DFT results

| crystal | symmetry | functional | remark | ΔHf [eV per atom] | observed |
|---|---|---|---|---|---|
| LuReNiAl | F-43m, no. 216 | PET-OMat-S (machine-learned potential) | - | -0.05 | - |
| Al5BN6 | P-62m, no. 189 | LDA | doubtful: it includes the strain energy of another functional's geometry | -1.14 | - |
| NiAuSn6Bi2 | C2, no. 5 | optB86b-vdW | doubtful: it includes the strain energy of another functional's geometry | -0.09 | - |
| In2Al3As5 | C2, no. 5 | PET-MAD-S 1.6 (machine-learned potential) | - | -0.52 | - |
| GaAlAs2 | P3m1, no. 156 | PBE+D3 | doubtful: it includes the strain energy of another functional's geometry | -0.43 | - |
| Nb2Al5Ga | C222, no. 21 | MACE-MPA-0 (machine-learned potential) | - | -0.42 | - |
| K4TaBiSb2O12 | I4/mmm, no. 139 | PBEsol | doubtful: it includes the strain energy of another functional's geometry | -1.64 | - |
| BaSrTi2O6 | Fm-3m, no. 225 | r2SCAN | - | -3.42 | - |
| In5Sb3 | I4/mmm, no. 139 | PBE | - | 0.06 | - |
| HgMg5S4Se2 | Cm, no. 8 | PBE | - | -1.17 | - |
| GaAlPSb | P3m1, no. 156 | PBE | - | -0.25 | - |
| rocksalt SrS | - | PET-OMAD-S (machine-learned potential) | - | -2.21 | formation enthalpy -108 kcal/mol (298 K) |
| Mg2Be4P3N | Cm | PBE | doubtful: it includes the strain energy of another functional's geometry | -0.46 | - |
| Zr3Pd4Si2 | P-62m, no. 189 | PBE | doubtful: it includes the strain energy of another functional's geometry | -0.81 | - |
| Pd3Pt3Ga2 | Fmmm, no. 69 | MACE-MPA-0 (machine-learned potential) | - | -0.46 | - |
| RbKSn8P6O24 | R3 | PBE | - | -1.96 | - |